At the r2SCAN level, TaPdAl2 [P4/mmm] shows an imaginary dielectric function ε2 (interband only) at 3 eV of 16 and an imaginary dielectric function ε2 (interband only) at 5 eV of 7.7.
According to r2SCAN, Ni2Rh2Zn [C2/m, #12] has an electric field gradient Vzz at Zn of 2.10 ×10²¹ V/m², an asymmetry parameter of the electric field gradient at Zn of 0.57, an absolute value of the nuclear quadrupole coupling constant of zinc of 6.19 MHz and a highest nuclear quadrupole resonance frequency of zinc of 1.76 MHz.
According to r2SCAN, Ni5Pt2V2 [P-1, #2] has a worst-axis ρ0λ of 20.6 ×10⁻¹⁶ Ω m².
At the r2SCAN level, B7Co4V3 [Cmcm, #63] shows a volume of 8.4 Å³/atom.
According to r2SCAN+rVV10, AgCs2NbS4 [Fddd, #70] has a sulfur 3p band centre (filled states only, valence band top at zero) of -2.16 eV.
According to r2SCAN, Ba2Ge3MgZn4 [P-4m2, #115] has an absorption cross section per unit volume of a small sphere in water from 400 to 700 nm of 12 μm²/μm³ and an absorption cross section per unit volume of a small sphere in water from 700 to 1350 nm of 5.3 μm²/μm³.
At the r2SCAN level, Cr2GaSe8V2 [Imm2, #44] shows a volume magnetization μ0M of 0.38 T and a spin polarisation at the Fermi level of 99 %.
At the r2SCAN+U shifted to the HSE06 gap level, alpha-nickel(II) pyrophosphate shows an energy at which direct absorption first reaches 1 per micrometre of 5.22 eV, a computed energy difference ΔE (absorption onset minus band gap) of 0.25 eV, an energy at which direct absorption first reaches 10 per micrometre of 5.91 eV, a direct-transition absorption coefficient α(589 nm) of 0.00 per μm and an ideal PCE at 0.5 μm absorber thickness (direct transitions only) of 0.0 %.
According to r2SCAN, rubidium bromate (RbBrO3) [R3m, #160] has an n-type DOS effective mass of 1.5 mₑ, an effective density of states in the conduction band at room temperature of 4.5e+19 cm^-3, a spacing of the two lowest CBs of 0.00 eV, an effective mass of a hole (m*h) of 2.6 mₑ, a valence-band density-of-states effective mass of 2.9 mₑ and a Nv at room temperature of 1.2e+20 cm^-3.
According to r2SCAN, SiTa [P213, #198] has an electric field gradient Vzz at Ta of 1.13 ×10²¹ V/m², an asymmetry parameter of the electric field gradient at Ta of 0.00, an absolute value of the nuclear quadrupole coupling constant of tantalum of 87.0 MHz, a highest nuclear quadrupole resonance frequency of tantalum of 18.6 MHz, an electric field gradient Vzz at Si of -3.19 ×10²¹ V/m² and an asymmetry parameter of the electric field gradient at Si of 0.00.
At the r2SCAN level, Ag2SnSrZn [Imm2, #44] shows a single-crystal elastic constant C11 of 90.1 GPa, a single-crystal elastic constant C12 of 25.4 GPa, a single-crystal elastic constant C13 of 54.6 GPa, a single-crystal elastic constant C22 of 95.9 GPa, a single-crystal elastic constant C23 of 51.8 GPa and a single-crystal elastic constant C33 of 82.5 GPa.
At the r2SCAN+rVV10 level, potassium disulfide (K2S2) [P-62m, #189] shows a B/G ratio of 2.03, a speed of longitudinal sound waves of 4.31 km s⁻¹, a transverse elastic wave velocity vt of 2.35 km s⁻¹, a Debye velocity of 2.62 km s⁻¹, a θD of 252 K and a minimum lattice thermal conductivity κ_min of 0.52 W/(m·K).
According to r2SCAN+U, Fe7O18Ti5 [P1, #1] has a nearest-neighbour bond length d(Ti–O) of 1.86 Å and a nearest-neighbour bond length d(Fe–O) of 1.94 Å.
According to r2SCAN+rVV10, AtHg2Se [C2, #5] has a volume of 34.0 Å³/atom.
At the r2SCAN+U level, strontium molybdate(IV) (SrMoO3) [Ibam, #72] shows a VB1–VB2 splitting in the spin channel of the VBM of 0.00 eV.
At the r2SCAN level, Ag4ScY [P4/mmm, #123] shows a reflectance at 450 nm of 46 %, a reflectance at 550 nm of 52 %, a reflectance at 633 nm of 50 % and a reflectance at 650 nm of 51 %.